r²SCAN gives orthorhombic PtNa₂Se₂ [Cmc2₁] a vibrational frequency with the highest IR intensity of 217 cm-1, an IR intensity of the most intense mode of 140 km/mol, a combined IR intensity of all vibrational modes of 610 km/mol and a highest polar longitudinal optical phonon frequency of 234 cm-1.
r²SCAN gives orthorhombic Al₂Rb₂Si₃O₁₀ [Fdd2] an rms vibrational amplitude of rubidium along a single axis at T = 0 K of 0.060 Å, an rms vibrational amplitude of aluminum along a single axis at T = 0 K of 0.046 Å, an rms vibrational amplitude of silicon along a single axis at T = 0 K of 0.044 Å and an rms vibrational amplitude of oxygen along a single axis at T = 0 K of 0.062 Å.
r²SCAN gives monoclinic tantalum diarsenide [C2/m] (remark: may be too low, without LO-TO splitting) a maximum phonon wavenumber of 277 cm-1.
r²SCAN+U and HSE06 gives orthorhombic potassium nickel phosphate [Pna2₁] a vibrational frequency with the highest IR intensity of 1053 cm-1, an IR intensity of the most intense mode of 882 km/mol, a combined IR intensity of all vibrational modes of 3681 km/mol and a highest polar longitudinal optical phonon frequency of 1143 cm-1.